Computed values

Ba6PtAs2 (C2/m) | r²SCAN+rVV10 | first-neighbor distance r(Ba–Pt) 3.12 angstrom | first-neighbor distance r(Ba–As) 3.20 angstrom
Ba4Si3Br2 (P21/c), (100) surface, ending in Br over Br, from the bulk band edges | DFT-HSE06 | conduction band minimum below the vacuum level 3.3 eV
MgZn3O4 (Pmn21), Al on Zn's site, site 2a at 0 0.83 0.5, in the growth that favours it most | r²SCAN with HSE06 band edges | defect formation energy at the valence band maximum (q = +1) -2.59 eV | defect formation energy at the valence band maximum (q = 0) 0.56 eV
Zn0.622Mg0.378Te (#216), statistically disordered mixed crystal | r²SCAN+rVV10 | average Mg–Te nearest-neighbor distance 2.77 angstrom | average Zn–Te nearest-neighbor distance 2.65 angstrom
ZrSe2.25Te0.75 (#11), statistically disordered mixed crystal | DFT-HSE06 | calculated min. direct gap 1.05 eV
tetragonal TiGeVO6 (100) (#102), top layer 3 O, then TiGeV, from the bulk band edges | DFT-HSE06 | conduction band minimum below the vacuum level 5.3 eV
monoclinic CrSbSe4 (#12) | r²SCAN+rVV10 | calculated band gap of the monolayer 0.00 eV
sulvanite-type Cu3TaTe4, Cu_i | r²SCAN+rVV10 with HSE06 band edges | E(+1/0) - E_VBM 1.33 eV | E_CBM - E(+1/0) 0.38 eV
rhombohedral MnSiF6 (0001) (#148), top layer half a layer of Mn, then 3 F, from the bulk band edges | DFT-HSE06 | ionization potential 9.4 eV
Li3LaAs2 (P-3m1), (01-12) surface, ending in As over Li, from the bulk band edges | DFT-r2SCAN | conduction band minimum below the vacuum level 3.4 eV
tetragonal Cu2GaAlSe4 (#121), F_Se | r²SCAN with HSE06 band edges | zero-phonon line for hole capture in charge state 0 0.84 eV | reorganization energy for hole capture by the q = 0 defect 0.43 eV | mean energy of the phonons coupled to hole capture by a centre of charge 0 16 meV | lower bound on the electron–phonon coupling strength (Huang–Rhys S) for hole capture at defect charge 0 27.8 | ΔEb (classical, nonradiative hole capture, q = 0) 0.10 eV | peak photon energy emitted if hole capture by the 0 charge state is radiative 0.41 eV
PtTeS (P-3m1), random alloy | r²SCAN+rVV10 | average Pt–Te nearest-neighbor distance 2.66 angstrom | average Pt–S nearest-neighbor distance 2.43 angstrom
cubic PbOsO3 (#227), isolated Cu impurity | DFT-r2SCAN (remark: it replaces Os; with a chemical potential of 0.0 eV for the replaced atom) | solution energy relative to the elemental solute 0.01 eV
In7GaP8 (F-43m), interstitial H | r²SCAN+rVV10 with HSE06 band edges | E(+1/-1) - E_VBM 1.18 eV | E_CBM - E(+1/-1) 0.23 eV
cubic PdAl (111) (#198), top layer half a layer of Al, then Pd | DFT-r2SCAN | vacuum work function 4.2 eV
Ca5Ag4Zn (P4/mmm), (001) surface, ending in Ca over Zn | DFT-r2SCAN | vacuum work function 2.9 eV